Benchmark for CoBr2·6H2O (C2/m)

Néel temperature: experiment: 3.14 K; 3.2 K (monoclinic); 3.15 K | calculated: r2SCAN+U+rVV10 4.5 K
Density: experiment: 2460 kg/m³, or 2.46 g/cm³ (298 K); 2.5 g/cm³ | calculated: r2SCAN+U+rVV10 2.57 g/cm³
Formation energy: experiment: -482.8 kcal/mol for CoBr2(H2O)6, or -0.997 eV/atom (formation enthalpy, 298 K); -485.1 kcal/mol for CoBr2(H2O)6, or -1.002 eV/atom (formation enthalpy, 298 K); -2020 kJ/mol for CoBr2(H2O)6, or -0.9969 eV/atom (formation enthalpy, 298 K) | calculated: r2SCAN+U+rVV10 -1.049 eV/atom